DFT results

With SevenNet-0 (machine-learned potential), we obtain for NaBaZrNbO6 (F-43m) a lowest ω<sub>opt</sub>(Γ) (< 0 if imaginary) of -54.79 1/cm.

Calculations on LiZnN (F-43m) with PW91 yield a lowest ω<sub>opt</sub>(Γ) (< 0 if imaginary) of 319.6 1/cm.

With Stillinger-Weber (force field), we obtain for Cd6S3Se2Te (P3m1) a lowest ω<sub>opt</sub>(Γ) (< 0 if imaginary) of 35.13 1/cm.

Calculations on rhombohedral Y<sub>4</sub>LaN<sub>5</sub> (No. 166) (+1% biaxial strain in the (0001) plane) with PBE yield a lowest ω<sub>opt</sub>(Γ) (< 0 if imaginary) of 27.62 1/cm.

Calculations on hexagonal Cs (cesium) (No. 194) with PET-OMAD-S (machine-learned potential) yield a lowest ω<sub>opt</sub>(Γ) (< 0 if imaginary) of 22.74 1/cm.

Calculations on WNb2 (P-3m1) with r2SCAN yield a lowest ω<sub>opt</sub>(Γ) (< 0 if imaginary) of 148.3 1/cm.

Calculations on hexagonal ScInSe<sub>3</sub> (No. 194) with PW91 yield a lowest ω<sub>opt</sub>(Γ) (< 0 if imaginary) of 21.65 1/cm.

With PET-OMAD-S (machine-learned potential), we obtain for rhombohedral NbLi<sub>2</sub>SbSe<sub>6</sub> (No. 148) a lowest ω<sub>opt</sub>(Γ) (< 0 if imaginary) of -35.47 1/cm.

With GFN1-xTB (tight binding), we obtain for tetragonal ordered In<sub>0.5</sub>Ga<sub>0.5</sub>N (No. 115) (-2% biaxial strain in the (001) plane) a lowest ω<sub>opt</sub>(Γ) (< 0 if imaginary) of 102.3 1/cm.

With GFN1-xTB (tight binding), we obtain for monoclinic ordered W<sub>0.5</sub>Mo<sub>0.5</sub>SSe (No. 6) (-3% biaxial strain in the (001) plane) (remark: doubtful: it relaxed to a cell whose proportions differ from the given one's by over 8%) a lowest ω<sub>opt</sub>(Γ) (< 0 if imaginary) of 111.9 1/cm.

Calculations on cubic BiYBa<sub>2</sub>O<sub>6</sub> (No. 225) (on the lattice of Ba2YNbO6) with PET-OMAD-S (machine-learned potential) yield a lowest ω<sub>opt</sub>(Γ) (< 0 if imaginary) of -131.1 1/cm.

Calculations on TaNb2CN2 (C2) with PET-OMat-S (machine-learned potential) yield a lowest ω<sub>opt</sub>(Γ) (< 0 if imaginary) of 219.3 1/cm.

Calculations on trigonal ordered GaTe<sub>0.75</sub>S<sub>0.25</sub> (No. 156) with PBE+D3(BJ) yield a lowest ω<sub>opt</sub>(Γ) (< 0 if imaginary) of 23.48 1/cm.

Calculations on monoclinic NbGaNa<sub>8</sub>O<sub>8</sub> (No. 12) with SevenNet-l3i5 (machine-learned potential) yield a lowest ω<sub>opt</sub>(Γ) (< 0 if imaginary) of -116.0 1/cm.

With PBEsol, we obtain for orthorhombic Mo<sub>2</sub>WSi<sub>6</sub> (No. 21) (+1% uniaxial strain along [100]) a lowest ω<sub>opt</sub>(Γ) (< 0 if imaginary) of 169.8 1/cm.

With r2SCAN, we obtain for tetragonal ordered K<sub>0.5</sub>Na<sub>0.5</sub>H (No. 123) (+4.5% shear strain between [110] and [001]) (remark: doubtful) a lowest ω<sub>opt</sub>(Γ) (< 0 if imaginary) of -260.3 1/cm.

With PET-OMat-S (machine-learned potential), we obtain for cubic ordered Al<sub>0.25</sub>In<sub>0.75</sub>Sb (No. 215) a lowest ω<sub>opt</sub>(Γ) (< 0 if imaginary) of 34.67 1/cm.

With SevenNet-l3i5 (machine-learned potential), we obtain for CeB6 (Pm-3m) a lowest ω<sub>opt</sub>(Γ) (< 0 if imaginary) of 151.4 1/cm.

Calculations on rhombohedral ordered K<sub>0.8</sub>Li<sub>0.2</sub>F (No. 166) with SevenNet-0 (machine-learned potential) yield a lowest ω<sub>opt</sub>(Γ) (< 0 if imaginary) of -205.9 1/cm.

Calculations on tetragonal Ni<sub>9</sub>PtRu<sub>2</sub> (No. 123) with PET-OMat-S (machine-learned potential) yield a lowest ω<sub>opt</sub>(Γ) (< 0 if imaginary) of 90.07 1/cm.

With r2SCAN, we obtain for hexagonal Ir<sub>2</sub>Si (No. 194) (at 20 GPa) a lowest ω<sub>opt</sub>(Γ) (< 0 if imaginary) of -127.2 1/cm.

Calculations on tetragonal ordered Ge<sub>0.25</sub>Si<sub>0.75</sub> (No. 115) with Tersoff (force field) yield a lowest ω<sub>opt</sub>(Γ) (< 0 if imaginary) of 208.8 1/cm.

With PET-OMAD-S (machine-learned potential), we obtain for rhombohedral WTeS<sub>6</sub> (No. 148) a lowest ω<sub>opt</sub>(Γ) (< 0 if imaginary) of 69.96 1/cm.

With r2SCAN, we obtain for orthorhombic ordered Sc<sub>0.75</sub>Al<sub>0.25</sub>N (No. 47) (remark: doubtful: two programs disagree under PBEsol) a lowest ω<sub>opt</sub>(Γ) (< 0 if imaginary) of -89.81 1/cm.